Task: estimate the r²SCAN+rVV10 result for a Cl atom (bonded to Al of the surface) of reacted SiH2Cl2 (split into ClH2Si (on Al) and Cl (on Al)) on bare Al(111) (coverage 0.91 per nm²) (remark: other products may be lower).
Answer: bond length Cl-Al (to the surface) 2.22 Å and height above the adsorbate-free surface's top heavy atom 2.6 Å

Task: estimate the LDA on r²SCAN+rVV10 geometries result for a free-standing (110) film of 6 cation layers cut from tetragonal (P42/nmc) Hf0.5Zr0.5O2 (indexed on a 3.6 × 3.6 × 5.2 Å cell, Hf and Zr in alternate planes, with 2 × (O replaced by 2 F) on each face per 26 Å² cell) (remark: not checked against measurements).
Answer: energy of the crystal that it was cut from relative to the bulk monoclinic (P21/c) phase 84.7 meV per cation

Task: estimate the HSE06 result for Li adatom on free-standing monolayer 2H-MoTe₂ (remark: such sites, shapes and spins missed their lab check).
Answer: net spin moment (charge +1) 0.0 μB, distance from the Li atom to its nearest neighbour, Te (charge +1) 2.71 Å, height of the Li atom above the sheet's outer atomic plane (charge +1) 1.73 Å, Bader charge of the Li atom (charge +1) 0.90 e, distance from the Li atom to its nearest neighbour, Te (charge 0) 2.67 Å and height of the Li atom above the sheet's outer atomic plane (charge 0) 1.62 Å

Q: What does harmonic transition-state theory on RPBE//rev-vdW-DF2 give for the reaction of adsorbed MoONCl₃ with adsorbed H to produce adsorbed MoONCl₂ and HCl on the Mo/N-terminated (001) surface of β-Mo₂N (remark: the saddle is mainly another motion than the bond's breaking)?
A: The log10 of the forward rate constant in s⁻¹ (200 °C, per site at unit coverages) is -8.1, the log10 of the forward rate constant in s⁻¹ (300 °C, per site at unit coverages) is -4.1, the log10 of the forward rate constant in s⁻¹ (400 °C, per site at unit coverages) is -1.4 and the log10 of the backward rate constant in s⁻¹ (300 °C, per site at unit coverages) is -4.7.

Task: estimate the B3LYP-D4/C-PCM with no outer waters result for [MoOCl₂(OH)₂(H₂O)]- in aqueous media (spin doublet, distorted octahedral coordination).
Answer: highest harmonic wavenumber 3818 cm-1

Task: estimate the r²SCAN+rVV10 result for polar orthorhombic (Pca21) ZrO2 with Si on 6.25% of the cation sites ((001) film at -2% biaxial strain, one quasi-random Zr30Si2O64 cell).
Answer: density 6.008 g/cm³ and effective polar phonon frequency 303 cm-1

Q: What does r²SCAN+rVV10//rev-vdW-DF2 give for Ru(acac)(CO) adsorbed on Ru(10-15) (acac: acetylacetonate) (remark: the same calculation in rev-vdW-DF2 missed its lab check)?
A: The formation energy (against Ru(s), CH4(g), H2O(g) and H2(g)) is 4.59 eV.

Q: What does r2SCAN give for diffusion of the Al self-interstitial along the metastable form of the Σ5 (310)[001] symmetric tilt grain boundary in θ-CuAl2 (remark: not checked against measurements; metastable, as the host can rebuild around the defect; the defect's lowest form includes an antisite, and might come apart; a path might leave an antisite behind; may depend on the cell's width)?
A: The migration barrier (along [1-30]) is 0.91 eV, the migration barrier in the easiest direction minus the bulk's is -0.39 eV and the migration barrier in the easiest direction minus the bulk's, plus the segregation energy is -1.72 eV.

Q: What does r²SCAN+rVV10 give for La-doped polar orthorhombic Hf₀.₅Zr₀.₅O₂ (Pca2₁) with La on 6.25% of cation sites and charge-compensating vacancies on 1.56% of O sites ((111) film, εxx = εyy = 0%, single SQS cell (Hf₁₅Zr₁₅La₂O₆₃))?
A: The volume per cation site is 34.19 Å³, the mean polar displacement of the anions from their fluorite sites is 0.276 Å and the mean in-plane stress (positive if tensile) is 0.2 GPa.

Task: estimate the RPBE ΔSCF on r²SCAN+rVV10 geometries result for a C atom (bonded to 3 H and C) of intact adsorbed EtCOOH on bare C54-TiSi2(001) (coverage 0.64 per nm²) (remark: its lab check passed, but had no case like this; the thin slab distorts; the surface is metastable, as it has a lower form; a bond of the surface opens).
Answer: core-level C 1s binding energy (from the Fermi level, calibrated to one measured line) 285.38 eV

Task: estimate the PBE0-D3(BJ)//ωB97X-D3(BJ) result for the polar dissociation of an isolated SeH(NH₂) molecule to SeH⁻ and NH₂⁺ by electron impact (remark: not checked against measurements).
Answer: thermochemical threshold energy at 0 K 11.33 eV

Task: estimate the ωB97M-V//ωB97X-D3(BJ) result for the gas-phase ion-pair formation e⁻ + RhCp(thf) → Rh(thf)⁺ + Cp⁻ + e⁻ (thf: tetrahydrofuran) (remark: not checked against measurements).
Answer: thermochemical threshold energy at 0 K 7.38 eV

Q: What does r²SCAN+rVV10 on rescaled rev-vdW-DF2 geometries give for Al_Rh in Rh(111) (site depth 4.3 Å) (remark: the same calculation in rev-vdW-DF2 missed its lab check on pure metals; the slab may have a lower magnetic state)?
A: The substitution energy (Al taken from solid Al, Rh returned to solid Rh) is -1.76 eV.

Task: estimate the r²SCAN+rVV10 result for the reaction Mo(PhEt)2 → C16H19Mo* + H* (by C-H scission; Mo(PhEt)2 = bis(ethylbenzene)molybdenum) at a full inhibitor layer of butanethiol (bound by BuSH → C4H9* + S* + ½ H2; 2.7 per nm²), less one molecule per cell, on W (110), bare (supercell area of 1.48 nm²) (remark: not checked against measurements; a structure isn't fully relaxed).
Answer: transition-state energy (relative to the separated reactants) -0.83 eV, shift of the transition-state energy by the inhibitor (inhibited less uninhibited surface, each at its best site) 3.07 eV and reaction energy (from the separated reactants to the adsorbed products) -1.85 eV

Task: estimate the rev-vdW-DF2//r²SCAN+rVV10 result for iPrOH adsorbed on Ge(100)-(2×1), with one Cl on each dimer atom (coverage 0.78 per nm², intact) (remark: not checked against measurements).
Answer: adsorption energy (negative if bound) -0.36 eV

Task: estimate the rev-vdW-DF2 result for PO on the (0001) surface of cobalt (remark: this method missed its lab check).
Answer: formation energy (against H2O(g), PH3(g) and H2(g)) -1.52 eV

Q: What does LDA give for ZrO₂:Ce (3.12 cat%) in the monoclinic P21/c phase (zero external stress, random alloy modelled by one Zr₃₁CeO₆₄ SQS)?
A: The shortest edge of the pseudocubic cell is 5.100 Å, the middle edge of the pseudocubic cell is 5.192 Å and the longest edge of the pseudocubic cell is 5.250 Å.

Q: What does binary-encounter-Bethe (BEB) theory on Hartree-Fock orbitals with an ωB97M-V threshold give for gaseous WCl(NH2) (name: amidochlorotungsten) (remark: not checked against measurements; Hartree-Fock's electronic state may differ from DFT's; a ground state's spin is unsure)?
A: The electron-impact ionization rate coefficient (Maxwellian electrons, kT = 2 eV) is 5.6e-16 m³/s, the electron-impact ionization rate coefficient (Maxwellian electrons, kT = 3 eV) is 3.6e-15 m³/s, the electron-impact ionization rate coefficient (Maxwellian electrons, kT = 5 eV) is 2e-14 m³/s and the electron-impact ionization rate coefficient (Maxwellian electrons, kT = 10 eV) is 9e-14 m³/s.

Task: estimate the HSE06-D3//r²SCAN+rVV10 result for XeF2 adsorbed on 4H-SiC(0001), with one OH on each top Si atom (coverage 1.02 per nm², intact) (remark: not checked against measurements; an idealized termination).
Answer: adsorption energy (negative if bound) -0.32 eV

Q: What does ωB97M-V//r²SCAN+rVV10 give for the reaction O-H* + MoF6 → O-MoF5* + HF (first ligand exchange) on m-HfO₂(1̄11) surface with mixed hydroxylation, 2.3 bridging and 2.3 terminal OH per nm² (surface supercell of 1.31 nm²) (remark: not checked against measurements)?
A: The reaction energy (from the separated reactants to the separated products, at the best site found) is -2.43 eV.

Q: What does r²SCAN + Boltzmann transport with a constant mean free path give for SrHgSn [P6₃mc, hexagonal] (r²SCAN geometry) (remark: this method missed its lab check; its Fermi surface is small, so slight doping could change this greatly)?
A: The ordinary weak-field Hall coefficient at 295 K (negative if electron-like) (field along a) is -43.9 ×10⁻¹⁰ m³/C, the ordinary weak-field Hall coefficient at 295 K (negative if electron-like) (field along c) is -147 ×10⁻¹⁰ m³/C and the ordinary weak-field Hall coefficient at 295 K (negative if electron-like) (averaged over directions) is -78.1 ×10⁻¹⁰ m³/C.

Q: What does rev-vdW-DF2//r²SCAN+rVV10 give for the reaction [C4H10N]* + MoO2Cl2 → Cl* + [C4H10N]MoO2Cl* at a full inhibitor layer of butylamine (bound by BuNH2 → C4H10N* + ½ H2; 5.9 per nm²) on Mo (110), bare (supercell area of 1.54 nm²) (remark: not checked against measurements; other bonds change too)?
A: The reaction energy (from the separated reactants to the adsorbed products) is -2.08 eV and the reaction energy (from the separated reactants to the separated products) is 0.28 eV.

Q: What does r²SCAN on r²SCAN+rVV10 geometries give for one Ar atom in phosphosilicate glass with one P to eight Si (modelled as Si32P4O74) (at one cell's bottleneck, in a ring of 9 Si, 1 P and 10 O atoms, centred 2.23 Å from the nearest atom of the undisturbed glass, closest contact Ar to O 2.70 Å) (remark: not checked against measurements; the glass is a bond-switching model)?
A: The barrier to permeation (highest point of the easiest path through the glass, relative to the free gas) is 1.27 eV and the barrier to diffusion (highest point of the easiest path through the glass, relative to the lowest site) is 1.15 eV.

Task: estimate the PW6B95-D3(BJ)//ωB97X-D3(BJ) result for the bimolecular gas-phase exchange GeCl₄ + SiH₂Cl₂ → GeHCl₃ + SiHCl₃ (remark: not checked against measurements).
Answer: activation enthalpy at 298 K (from separated reactants, singlet path) 154.9 kJ/mol